Computed values

Calculations on the N-doped Σ5 (001) twist grain boundary of bcc Mo (interstitially segregated, 1.01 solute atoms per square nanometre) with LAK + Landauer transport (remark: the same calculation in r2SCAN missed its lab check on pure metals' clean boundaries; may not be converged) yield a change in specific resistance relative to the clean grain boundary of 0.060 fΩ m², an area-normalized resistance of 1.24 fΩ m², a mean electron reflection probability of 59.8 % and an area-normalised Landauer conductance, G/A of 0.4806 ×10¹⁵ S/m².

Calculations on the hcp Ru (10-11)[1-210] symmetrical tilt grain boundary containing Zn (sitting substitutionally on Ru positions, solute excess counted as 7.6 solute atoms per nm²) with r2SCAN + Landauer transport (remark: this method missed its lab check on pure metals' clean boundaries; may not be converged) yield a change in specific resistance relative to the clean grain boundary of 0.196 fΩ m², an area-normalized resistance of 0.481 fΩ m², a mean electron reflection probability of 43.8 % and an area-normalised Landauer conductance, G/A of 0.9116 ×10¹⁵ S/m².